Calculated properties

The metal with the most spin at an O vacancy (charge +1) in a-InGaZnO4 (cooling rate 3 K/ps) was studied in r2SCAN meta-GGA (remark: not checked against measurements; a learned potential made the glass; this method's Ga and In couplings were 30 to 70% too small in two measured radicals; the isotropic part lacks core polarization; such forms are almost never the stable ones; most sites may ionize in a larger cell), where its isotropic ¹¹⁵In hyperfine coupling (mean over 11 sites where that is In) equals 3354 MHz, its ¹¹⁵In isotropic hyperfine constant A_iso (lowest of the 11 sites at which that atom is In) equals 1416 MHz, its ¹¹⁵In isotropic hyperfine constant A_iso (highest of the 11 sites at which that atom is In) equals 6299 MHz, its scatter (1σ) of the isotropic ¹¹⁵In hyperfine coupling (over 11 sites where that is In) equals 1417 MHz, its isotropic ¹¹⁵In hyperfine coupling (mean over the 4 sites where it's bonded to 4 O) equals 3533 MHz and its isotropic ¹¹⁵In hyperfine coupling (mean over the 6 sites where it's bonded to 5 O) equals 2744 MHz.